## RuNi (P4/mmm), uniaxial strain ε = +1.5% along [100]
DFT (PBEsol) results
lowest optical-branch frequency at the BZ center (negative for an imaginary mode): 185.6 cm-1

## K₄HgP₂ (R3̄m)
SevenNet-l3i5 (machine-learned potential) results
lowest optical-branch frequency at the BZ center (negative for an imaginary mode): 48.67 cm-1

## cubic Cs3Sb (Fm-3m), +2.4% biaxial strain in the (110) plane
DFT (PBE) results
lowest optical-branch frequency at the BZ center (negative for an imaginary mode): 24.56 cm-1

## half-Heusler HfNiSi
DFT (PBE) results
lowest optical-branch frequency at the BZ center (negative for an imaginary mode): 235.9 cm-1
birefringence Δn (n_e − n_o): 0.000

## ordered W₀.₅Mo₀.₅S₀.₅Te₁.₅ (P3m1)
rVV10 results
lowest optical-branch frequency at the BZ center (negative for an imaginary mode): 22.18 cm-1

## NaCsTe (P4/nmm)
PBE+SOC results
lowest optical-branch frequency at the BZ center (negative for an imaginary mode): -76.92 cm-1

## ordered Ge₀.₃₇₅Si₀.₆₂₅ (P3m1), biaxial ε_∥ = -1%, (0001) plane
DFT (PBEsol) results
lowest optical-branch frequency at the BZ center (negative for an imaginary mode): 60.79 cm-1

## HfGeO4 (Cmmm)
r2SCAN meta-GGA results
lowest optical-branch frequency at the BZ center (negative for an imaginary mode): 141.2 cm-1

## La₃YSc₄O₁₂ (Im3̄m)
PET-OMat-S (machine-learned potential) results
lowest optical-branch frequency at the BZ center (negative for an imaginary mode): -275.2 cm-1

## lonsdaleite germanium
DFT (PBEsol) results
lowest optical-branch frequency at the BZ center (negative for an imaginary mode): 41.02 cm-1

## ordered In₀.₅Al₀.₅P (P4̄m2), uniaxial strain ε = -1% along [001]
DFT (PBEsol) results
lowest optical-branch frequency at the BZ center (negative for an imaginary mode): 95.90 cm-1
⟨ε_∞⟩: 9.536

## alpha-caesium chloride (Pm3̄m), biaxial ε_∥ = +0.5%, (111) plane
DFT (PBEsol) results
lowest optical-branch frequency at the BZ center (negative for an imaginary mode): 89.52 cm-1
⟨ε_∞⟩: 2.972
long-wavelength index of refraction (isotropic average): 1.724
birefringence Δn (n_e − n_o): 0.003
measured: unstrained CsCl (Pm-3m): electronic permittivity 2.62; unstrained CsCl (cubic, Pm-3m): refractive index 1.6418 (at 589 nm, 298 K)

## ordered Cd₀.₅Hg₀.₅Te (P3m1), biaxial ε_∥ = -2%, (0001) plane
Stillinger-Weber (force field) results
lowest optical-branch frequency at the BZ center (negative for an imaginary mode): 45.32 cm-1

## CoPtSi₂ (P4mm)
PET-OMat-S (machine-learned potential) results
lowest optical-branch frequency at the BZ center (negative for an imaginary mode): 126.8 cm-1

## Ca2SrSnF8 (P4mm)
PET-MAD-S 1.6+D3(BJ) (machine-learned potential) results
lowest optical-branch frequency at the BZ center (negative for an imaginary mode): -113.1 cm-1

## Rh (P63/mmc)
MACE-MPA-0 (machine-learned potential) results
lowest optical-branch frequency at the BZ center (negative for an imaginary mode): 94.00 cm-1

## SnSiO4 (Cmmm), -1.2% biaxial strain in the (010) plane
RPBE results
lowest optical-branch frequency at the BZ center (negative for an imaginary mode): 90.39 cm-1

## La2Y2N3F3 (Pm)
SevenNet-0 (machine-learned potential) results
lowest optical-branch frequency at the BZ center (negative for an imaginary mode): 39.93 cm-1

## KBiO₂ (R3̄m)
SevenNet-l3i5 (machine-learned potential) results
lowest optical-branch frequency at the BZ center (negative for an imaginary mode): -75.83 cm-1

## Bi₂MnFeO₆ (R3)
PET-OMat-S (machine-learned potential) results
lowest optical-branch frequency at the BZ center (negative for an imaginary mode): -375.8 cm-1

## ordered Mg₀.₂₅Cd₀.₅Hg₀.₂₅Te (Pm)
SevenNet-0+D3(BJ) (machine-learned potential) results
lowest optical-branch frequency at the BZ center (negative for an imaginary mode): 20.59 cm-1

## SnTeO₄ (Cmmm)
MACE-MPA-0+D3(BJ) (machine-learned potential) results
lowest optical-branch frequency at the BZ center (negative for an imaginary mode): -113.3 cm-1

## MgZn₂SSe₂ (P3̄m1)
PET-OMat-S (machine-learned potential) results
lowest optical-branch frequency at the BZ center (negative for an imaginary mode): -119.3 cm-1

## ordered Hg₀.₅Zn₀.₅S (P3m1), uniaxial strain ε = -3% along [112̄0]
Stillinger-Weber (force field) results
lowest optical-branch frequency at the BZ center (negative for an imaginary mode): 72.20 cm-1

## SiGe (P-3m1), -2.4% biaxial strain in the (0001) plane
GFN1-xTB (tight binding) results
lowest optical-branch frequency at the BZ center (negative for an imaginary mode): 44.87 cm-1

## Li₂MgC₂O₆ (R3̄)
DFT (PBEsol) results
lowest optical-branch frequency at the BZ center (negative for an imaginary mode): 119.1 cm-1
⟨ε_∞⟩: 2.698
long-wavelength index of refraction (isotropic average): 1.643
birefringence Δn (n_e − n_o): -0.169

## ZrSnTe (P4/nmm)
MACE-MPA-0 (machine-learned potential) results
lowest optical-branch frequency at the BZ center (negative for an imaginary mode): 78.08 cm-1

## ordered W₀.₅Mo₀.₅Se₃ (P4mm)
PET-MAD-S 1.6 (machine-learned potential) results
remark: doubtful: it relaxed to a cell whose proportions differ from the given one's by over 8%
lowest optical-branch frequency at the BZ center (negative for an imaginary mode): -32.71 cm-1

## ordered PbHf₀.₅Zr₀.₅O₃ (P4/mmm)
MACE-MPA-0+D3(BJ) (machine-learned potential) results
lowest optical-branch frequency at the BZ center (negative for an imaginary mode): -118.1 cm-1

## β-trisilicon tetranitride (P6₃/m), at p = 4 GPa
DFT (PBEsol) results
lowest optical-branch frequency at the BZ center (negative for an imaginary mode): 170.7 cm-1

## ordered Cd₀.₅Hg₀.₅S (P3m1), biaxial ε_∥ = +2.4%, (101̄0) plane
DFT-LDA results
lowest optical-branch frequency at the BZ center (negative for an imaginary mode): 34.10 cm-1

## GaAl₂ (P3̄m1), biaxial ε_∥ = +2.4%, (0001) plane
DFT-LDA results
remark: doubtful: the k-mesh, or the interpolation on it, may be too coarse
lowest optical-branch frequency at the BZ center (negative for an imaginary mode): 69.06 cm-1